{"formula": "tetragonal ZrO2", "case": "lithium interstitial (Li_i)", "xc": "r2SCAN meta-GGA", "Bader charge of the Li atom (defect charge +1) [e]": 0.87}
{"formula": "LiF(100)", "case": "top Li atom (originally bonded to 5 F) carrying 1 CO, surface unit cell of 1.18 nm²", "xc": "r2SCAN+rVV10", "Bader charge of the Li atom [e]": 0.91, "total Bader charge of the ligands [e]": -0.01, "outward displacement of the Li atom [Å]": 0.06, "length of the Li atom's shortest bond to the surface [Å]": 1.98, "number of the Li atom's remaining bonds to the surface": 5}
{"formula": "AlN", "case": "lithium interstitial (Li_i)", "xc": "r2SCAN meta-GGA", "Bader charge of the Li atom (defect charge +1) [e]": 0.84}